Simulation summary

Calculations on CH3CHNC(CH3)NC(CH2)CH3 adsorbed on δ-Ni2Si(100) (b < a < c setting) with Ni termination with rev-vdW-DF2 yield a shortest bond from adsorbate C to surface Ni of 2.01 Å, a shortest bond from adsorbate N to surface Ni of 1.96 Å, a shortest bond from adsorbate N to surface Si of 1.83 Å, a longest C-C bond length within the adsorbate of 1.52 Å and a longest C-N bond length within the adsorbate of 1.46 Å.

With rev-vdW-DF2, we obtain for the reaction CH* → C* + H* on Si-terminated NiSi2(111) (remark: not checked against measurements) a reaction energy (each species adsorbed separately) of 1.03 eV.

Calculations on Ti-doped wurtzite Al0.75Sc0.25N with Ti on 12.5% of cation sites and charge-compensating vacancies on 4.17% of cation sites (fully relaxed, single Al28Sc12Ti6N48 SQS) with PBEsol (remark: not checked against measurements) yield a lattice constant a of 3.321 Å and a lattice constant c of 4.685 Å.

With ωB97M-V//ωB97X-D3(BJ), we obtain for gaseous MoCl3(OtBu)⁺ (cation of: (tert-butoxo)trichloromolybdenum) a ground-state spin multiplicity of 2.

With HSE06-D3(BJ)//r2SCAN+rVV10, we obtain for the reaction Y* + 3 HCOOH(g) → Y vacancy holding 3 H + Y(HCOO)3(g) at a top Y atom (originally bonded to 5 O) on clean (111) surface of bixbyite Y2O3 (1.94 nm² supercell) (remark: r2SCAN+rVV10 missed its lab check on which materials etch) an overall reaction energy per atom removed of -0.71 eV.

With DD-r2SCAN, we obtain for Au at the In position (AuIn) in InP (indium phosphide) (N↑ − N↓ equivalent to 2 μB at q = 0 and 1 μB at q = -1) (remark: the spin is unsure) a transition level above valence band (0/-1) of 0.53 eV and a transition level below conduction band (0/-1) of 0.94 eV.

Calculations on a surface Ga atom (bonded to 4 N; 1.7 Å below the surface's top heavy atom; one of 6 alike) of GaN(10-10), with one NH2 on each top Ga and one H on each top N with PBEsol ΔSCF on r2SCAN+rVV10 geometries (remark: its lab check passed, but had no case like this) yield a core-level Ga 2p3/2 binding-energy shift (relative to the substrate's own line) of 0.11 eV.

Calculations on the C40-TaSi2(0001)/O (3.4 nm⁻²)/C40-TaSi2(0001) structure (sequence from the lowest layer up, close-packed atomic rows parallel to each other) with RPBE (remark: the same calculation in r2SCAN missed its lab check; an idealized interface; the parted faces rebuild) yield a work of separation (at the weakest cut) of 2.37 J/m².